Calculated properties

ZrTaRu intermetallic, (110)-cut slab, approximately 11 Å thick, with Fe on the outermost Ru sites by HSE06 hybrid DFT => DOS within ~0.2 eV of E<sub>F</sub> 0.553 states/eV per atom
Pd<sub>3</sub>Au<sub>3</sub>Cu<sub>2</sub> intermetallic (#71) by vdW-DF3-opt2 => DOS within ~0.2 eV of E<sub>F</sub> 0.323 states/eV per atom
Pd2In (Pnma), (010) surface, 10.4 Å film by r2SCAN+SOC => DOS within ~0.2 eV of E<sub>F</sub> 0.391 states/eV per atom
TiMoC (titanium molybdenum carbide) (#109), (110) surface, t<sub>film</sub> = 6.0 Å by BEEF-vdW => DOS within ~0.2 eV of E<sub>F</sub> 0.625 states/eV per atom